{"compound": "PdSnF6", "space_group": "P-31c, No. 163", "system": "Cr_Pd defect, 1/6 substitution", "method": "r²SCAN", "length of lattice vector a [Å]": 5.094, "lattice parameter c [Å]": 9.802, "doped-site bond distance d_avg, averaged over the 6 nearest neighbours [Å]": 1.937, "change in average atomic volume [%]": -0.970}
{"compound": "AuSe6Br2", "space_group": "P-1, No. 2", "method": "r2SCAN+D3(BJ)", "length of lattice vector a [Å]": 4.319, "b lattice parameter [Å]": 7.753, "lattice parameter c [Å]": 8.018}
{"compound": "α-vanadium pentoxide", "system": "Mn_V defect, 12.5% Mn doping", "method": "r²SCAN", "length of lattice vector a [Å]": 3.564, "b lattice parameter [Å]": 11.37, "lattice parameter c [Å]": 4.409, "doped-site bond distance d_avg, averaged over the 5 nearest neighbours [Å]": 1.789, "change in average atomic volume [%]": 0.141}
{"compound": "NaLiPo", "space_group": "P4/nmm, No. 129", "system": "Cd_Li defect, 1/8 substitution", "method": "r²SCAN", "length of lattice vector a [Å]": 4.669, "lattice parameter c [Å]": 7.692, "doped-site bond distance d_avg, averaged over the 4 nearest neighbours [Å]": 3.068, "change in average atomic volume [%]": 3.208}